Simulation summary

[DFT-r2SCAN] Ag2 Sc3 Zn3 (space group P-62m): Sc-3d N(EF) per eV per Sc atom = 1.33, Ag-4d N(EF) per eV per Ag atom = 0.058, Zn-3d N(EF) per eV per Zn atom = 0.009